DFT results

dissociation of adsorbed Ir(CH₂CHCCH₂) into Ir* and CH₂CHCCH₂* on Ir(111) was studied in harmonic transition-state theory on r2SCAN+rVV10//rev-vdW-DF2 (remark: the same calculation in rev-vdW-DF2 missed its lab check on barriers), where its lg(k_fwd/s⁻¹) at 200 °C equals 7.1, its lg(k_fwd/s⁻¹) at 300 °C equals 8.0, its lg(k_fwd/s⁻¹) at 400 °C equals 8.7 and its log10 of the site-normalized backward rate constant in s⁻¹ at unit coverages, 300 °C equals 7.6.
Within harmonic transition-state theory on optB88-vdW//rev-vdW-DF2, the reaction SiHN(C(CH3)(NCH(CH3)2))(CH(CH3)2)* → iPr-amd* + SiH* on Ni/Si-terminated NiSi(010) (axes b < a < c) (iPr-amd: N,N'-diisopropylacetamidinate) (remark: the same calculation in rev-vdW-DF2 missed its lab check on barriers) is found to have a lg(k_fwd/s⁻¹) at 200 °C of 10.6, a lg(k_fwd/s⁻¹) at 300 °C of 11.0, a lg(k_fwd/s⁻¹) at 400 °C of 11.3 and a log10 of the site-normalized backward rate constant in s⁻¹ at unit coverages, 300 °C of 4.8.
Within harmonic transition-state theory on RPBE//rev-vdW-DF2, the reaction BI3* → BI2* + I* on Cu(111) is found to have a lg(k_fwd/s⁻¹) at 200 °C of 12.5, a lg(k_fwd/s⁻¹) at 300 °C of 12.5, a lg(k_fwd/s⁻¹) at 400 °C of 12.5, a log10 of the site-normalized backward rate constant in s⁻¹ at unit coverages, 300 °C of 7.8 and a reactive sticking coefficient at 300 °C (log10) of -1.4.
Within harmonic transition-state theory on optB88-vdW//rev-vdW-DF2, the reaction Ru(EtCp)(dmpd)* + O* → Ru(CH3C(CH)CHC(CH2)CH3)(EtCp)* + OH* on Ru(0001) precovered with 7.5 O per nm² (1.59 nm² cell, dmpd: 2,4-dimethylpentadienyl) (remark: the same calculation in rev-vdW-DF2 missed its lab check on clean surfaces' barriers; may be too fast, as any rise to the separated fragments isn't counted) is found to have a log10(kf/s⁻¹) at 200 °C, per site at unit coverages of 5.0, a log10(kf/s⁻¹) at 300 °C, per site at unit coverages of 6.5 and a log10(kf/s⁻¹) at 400 °C, per site at unit coverages of 7.5.
the elementary step MoCl₄(ads) + Si(ads) → MoCl₃(ads) + SiCl(ads) on the Si-terminated (110) surface of Mo₃Si was studied in harmonic transition-state theory on optB88-vdW//rev-vdW-DF2 (remark: the same calculation in rev-vdW-DF2 missed its lab check on barriers), where its log10(kf/s⁻¹) at 200 °C, per site at unit coverages equals 6.9, its log10(kf/s⁻¹) at 300 °C, per site at unit coverages equals 8.0, its log10(kf/s⁻¹) at 400 °C, per site at unit coverages equals 8.7 and its log10 of the site-normalized backward rate constant in s⁻¹ at unit coverages, 300 °C equals 4.5.
Within harmonic transition-state theory on r2SCAN+rVV10//rev-vdW-DF2, the reaction AlH2(acac)* → AlH(acac)* + H* on Al/Sc-terminated Al3Sc(111) (acac: acetylacetonate) (remark: the same calculation in rev-vdW-DF2 missed its lab check on barriers) is found to have a lg(k_fwd/s⁻¹) at 200 °C of 11.0, a lg(k_fwd/s⁻¹) at 300 °C of 11.4, a lg(k_fwd/s⁻¹) at 400 °C of 11.6, a log10 of the site-normalized backward rate constant in s⁻¹ at unit coverages, 300 °C of 7.1 and a reactive sticking coefficient at 300 °C (log10) of 0.0.
Within harmonic transition-state theory on RPBE//rev-vdW-DF2, the surface reaction Mo(NH₂)Cl₅(ads) → Mo(NH₂)Cl₄(ads) + Cl(ads) on the Mo/N-terminated (001) plane of β-Mo₂N is found to have a lg(k_fwd/s⁻¹) at 200 °C of 11.6, a lg(k_fwd/s⁻¹) at 300 °C of 11.9, a lg(k_fwd/s⁻¹) at 400 °C of 12.1 and a log10 of the site-normalized backward rate constant in s⁻¹ at unit coverages, 300 °C of -11.0.
the reaction cyclo[CH2CH2CHCHCH]* → CpH* + H* on Si-terminated hexagonal MoSi2(10-11) was studied in harmonic transition-state theory on rev-vdW-DF2 (remark: this method missed its lab check on barriers), where its lg(k_fwd/s⁻¹) at 200 °C equals 5.4, its lg(k_fwd/s⁻¹) at 300 °C equals 6.9, its lg(k_fwd/s⁻¹) at 400 °C equals 8.0 and its log10 of the site-normalized backward rate constant in s⁻¹ at unit coverages, 300 °C equals 4.4.
Within harmonic transition-state theory on RPBE//rev-vdW-DF2, the surface reaction SiCl₂F₂* → SiClF₂* + Cl* on the Si-terminated PtSi(011) surface (axes b < a < c) (remark: the reactant is unbound in this method, so this means little) is found to have a lg(k_fwd/s⁻¹) at 200 °C of 4.9, a lg(k_fwd/s⁻¹) at 300 °C of 6.2 and a lg(k_fwd/s⁻¹) at 400 °C of 7.1.
Within harmonic transition-state theory on RPBE//rev-vdW-DF2, the reaction CHCHCHC* → CHCHC* + CH* on Rh(111) is found to have a lg(k_fwd/s⁻¹) at 200 °C of 3.4, a lg(k_fwd/s⁻¹) at 300 °C of 5.1, a lg(k_fwd/s⁻¹) at 400 °C of 6.3 and a log10 of the site-normalized backward rate constant in s⁻¹ at unit coverages, 300 °C of 4.5.
Within harmonic transition-state theory on optB88-vdW//rev-vdW-DF2, the reaction Ni(tmeda)Cl2* + SiH3* → Ni(tmeda)Cl* + SiH3Cl* on Si-terminated NiSi2(111) (tmeda: tetramethylethylenediamine) (remark: the same calculation in rev-vdW-DF2 missed its lab check on barriers; the path may rise further; only an estimate, as no saddle converged; further bonds break past the saddle) is found to have a log10(kf/s⁻¹) at 200 °C, per site at unit coverages of 1.4, a log10(kf/s⁻¹) at 300 °C, per site at unit coverages of 3.2, a log10(kf/s⁻¹) at 400 °C, per site at unit coverages of 4.4 and a log10 of the site-normalized backward rate constant in s⁻¹ at unit coverages, 300 °C of -3.7.
the reaction SiI3OC(CH3)(CHC(CH3)(O))* → SiI2OC(CH3)(CHC(CH3)(O))* + I* on Si-terminated CoSi2(111) was studied in harmonic transition-state theory on RPBE//rev-vdW-DF2 (remark: a lower, chelated state may have been missed; the reactant is unbound in this method, so this means little), where its lg(k_fwd/s⁻¹) at 200 °C equals 6.7, its lg(k_fwd/s⁻¹) at 300 °C equals 7.8 and its lg(k_fwd/s⁻¹) at 400 °C equals 8.6.